DFT results

## SiHBr(a) → SiBr(a) + H(a) on the W(110) facet
RPBE//rev-vdW-DF2 results
activation energy from the adsorbed reactant: 0.03 eV

## free-standing (100) slab of monoclinic (P21/c) HfO<sub>2</sub> with 6 cation layers, 2 NH<sub>3</sub> adsorbed on each surface per 27 Å² cell
r²SCAN+rVV10 results
remark: not checked against measurements
effective CN in cation plane 1, numbered from the surface inward and averaged over both faces: 6.6
effective CN in cation plane 2, numbered from the surface inward and averaged over both faces: 6.8
effective CN in cation plane 3, numbered from the surface inward and averaged over both faces: 6.8

## Si(110) with adsorbed H covering the rest of the surface, band of the scissor of SiH2 bonded to Cl and Ge (one mode per cell) at the reacting site before the step SiH2Cl* → SiH* + HCl(g) (at two bonded surface atoms (Ge-SiH2Cl and Ge-H)), cell covering 1.3 square nanometres
r²SCAN+rVV10 results
remark: not checked against measurements; this method's intensities are noisy on Si and Ge, and weak ones by twofold or more
surface-normal component of the infrared intensity per cell: 5.2 km/mol

## amorphous In-Ga-Zn oxide (In:Ga:Zn = 1:3:2), Ga atom (bonded to 4 O; 2.59 Å from the defect) at an O vacancy (charge 0; the missing O was bonded to 1 In, 1 Ga and 1 Zn; nearest metals Zn at 1.7 Å, In at 2.0 Å, Ga at 2.6 Å, Zn at 3.2 Å and Ga at 3.6 Å)
r²SCAN results
remark: such values missed their lab check; a learned potential made the glass
⁷¹Ga NMR quadrupolar coupling parameter C_Q: 19.8 MHz
asymmetry η<sub>Q</sub> of the quadrupole coupling tensor: 0.88

## amorphous In-Ga-Zn oxide (In:Ga:Zn = 5:1:3), Zn atom (bonded to 5 O; 2.30 Å from the defect) at interstitial H (charge +1; as a hydroxyl; nearest metals Zn at 2.3 Å, In at 2.6 Å, In at 2.7 Å, In at 2.8 Å and In at 2.9 Å)
LAK on r²SCAN geometries results
remark: such values missed their lab check; a learned potential made the glass
C_Q (e²qQ/h) of ⁶⁷Zn: 18.0 MHz

## tetragonal MoSi<sub>2</sub>(112) slab with Si termination and a CH<sub>3</sub> adsorbate layer, 1.24 nm² of surface per periodic cell
rev-vdW-DF2 results
remark: not checked against measurements; the surface itself rearranges
average binding energy per adsorbate at 6.5 per nm², with negative meaning bound: -2.42 eV
average binding energy per adsorbate at 8.1 per nm², with negative meaning bound: -2.24 eV
average binding energy per adsorbate at 9.7 per nm², with negative meaning bound: -2.06 eV
average binding energy per adsorbate at 10.5 per nm², with negative meaning bound: -1.95 eV
average binding energy per adsorbate at 12.9 per nm², with negative meaning bound: -1.46 eV

## polar orthorhombic (Pca21) Hf0.25Zr0.75O2 with Ce on 3.12% of the cation sites, stress-free, one quasi-random Zr24Hf7CeO64 cell
r²SCAN results
lattice parameter a: 5.287 Å
unit-cell parameter b: 5.076 Å
lattice parameter c: 5.102 Å

## pristine Rh(111), ordered monolayer of the thiol C18H38S (R-SH → RS* + ½ H2, R = octadecyl), grafting density 4.6 molecules/nm², 2 per simulation cell
rev-vdW-DF2 results
remark: this kind of calculation missed its lab check; such tilts were far too large
average inclination of the tails to the substrate normal: 36 degrees

## the gas-phase dissociation Si(OH)2(OMe)⁺ → Si(OH)2⁺ + OCH3
ωB97M-V//ωB97X-D3(BJ) results
remark: not checked against measurements
reaction energy for dissociation at 0 K: 5.39 eV

## electron ionization of gaseous NbO(NH<sub>2</sub>)<sub>3</sub> with neutral loss of NbO(NH<sub>2</sub>)<sub>2</sub> to leave NH<sub>2</sub>⁺ and 2 free electrons
CCSD(T)//ωB97X-D3(BJ) results
remark: not checked against measurements; some of this molecule's thresholds have a large triples correction; a structure keeps a stray imaginary mode
thermodynamic threshold (T = 0 K): 15.15 eV

## free-standing (-101) slab of monoclinic (P21/c) ZrO<sub>2</sub> with 8 cation layers, each face with 1 O exchanged for NH per 35 Å²
r²SCAN+rVV10 results
remark: not checked against measurements
surface energy per unit area (mean of both faces, relative to the crystal and free NH3 and H2O at 0 K): 2.15 J m-2
E<sub>form</sub> referenced to monoclinic P21/c bulk and free molecular NH<sub>3</sub> and H<sub>2</sub>O at 0 K: 592.8 meV per cation
ΔE<sub>rxn</sub> of the bare slab with NH<sub>3</sub>, evolving H<sub>2</sub>O, per O exchanged for NH (negative if exothermic): 1.090 eV

## Al<sub>2</sub>O<sub>3</sub> (amorphous, bare surface), Hf atom (in Cl3Hf; bonded to 3 Cl, and to 2 O of the surface) of reacted HfCl4 (split into Cl3Hf (on Al and O) and Cl (on Al)), coverage 0.90 × 10¹⁴ cm⁻²
HSE06 ΔSCF on r²SCAN+rVV10 geometries results
remark: not checked against measurements; one small patch, and a learned potential made the glass; other products may be lower; less sure for a transition metal in a compound
Hf 4f7/2 chemical shift referenced to the hafnium atom bonded to 4 Cl in the free HfCl<sub>4</sub> molecule: -0.74 eV